First-principles data

Calculations on PtSn2S3Se3 in Cm, monoclinic (under biaxial strain of +2% in the (001) plane) with HSE yield a computed minimum direct band gap of 1.742 eV.
With SOGGA11, we obtain for the sodium lanthanum bismuth selenide Na2LaBiSe4 in P2/m, monoclinic an electron band mass of 0.34 m₀.
With GGA-PBEsol, we obtain for yttrium disilicide (YSi2) in P6/mmm, hexagonal (ε_[1-100] = +2.4%, uniaxial) a density of states N(E) averaged over approximately E_F ± 0.2 eV of 0.535 states/eV per atom, a Fermi-surface average of v_F of 6.992 10⁵ m/s and an applied uniaxial stress (σ > 0 for tension) of -1.588 GPa.
Calculations on Ag2Ga2S3Te in C2 (+3% biaxial strain in the (001) plane) with r²SCAN yield a wavenumber of the lowest-lying optical phonon at the Brillouin zone centre (negative if imaginary) of 33.90 1/cm.
Calculations on TlKGeCl5Br in Imm2, orthorhombic with rSCAN (remark: doubtful: it includes the strain energy of another functional's geometry) yield a ΔH_f of -1.30 eV per atom.
With r²SCAN, we obtain for the Pd-Cu compound PdCu2 in C2/m, monoclinic (ε_[100] = +2.4%, uniaxial) a computed band-gap energy of 0.00 eV.
With WC, we obtain for Al3P2As in Imm2, orthorhombic a hole effective mass (harmonic mean over directions) of 0.341 m₀.
With rVV10, we obtain for Sb4S5 in P21, monoclinic (remark: without LO-TO splitting) a highest-frequency Γ mode without LO–TO splitting of 322 1/cm.
With BEEF-vdW, we obtain for H3SBr in R3m, rhombohedral (+3% axial strain along [1-100] at fixed cross-section) (remark: doubtful: it relaxed to a cell whose proportions differ from the given one's by over 8%) a wavenumber of the lowest-lying optical phonon at the Brillouin zone centre (negative if imaginary) of 79.88 1/cm.
With HSE, we obtain for the rubidium mercury scandium fluoride RbHgScF6 in P312, trigonal a computed band-gap energy of 5.40 eV.
Calculations on K4IClBr2 in I-4, tetragonal ((001) plane strained biaxially by +2.25%, remaining dimensions unchanged) with evGW0@r²SCAN yield a computed minimum direct band gap of 7.154 eV.
With RS-DDH, we obtain for InHSe in P-1 a computed minimum direct band gap of 2.668 eV.
Calculations on WRb3O3F3 in R3, rhombohedral (shear strain of +1.5% between the [1-100] and [11-20] directions) with r²SCAN yield a strain energy per atom of 0.152 meV per atom and a tangential stress of 0.169 GPa.
With PET-OMAD-S (machine-learned potential), we obtain for the yttrium magnesium boride YMgB4 in P6/mmm, hexagonal (m/n superlattice, m = 1, n = 1) an atomic volume of 10.6 Å³/atom.
With HSE, we obtain for the copper oxide Cu3O in P-31m, trigonal (at a pressure of 6 GPa) (remark: doubtful) a computed band-gap energy of 0.31 eV.
With HSE12s, we obtain for the barium strontium antimonide Ba2SrSb2 in P-3m1, trigonal a computed band-gap energy of 0.58 eV.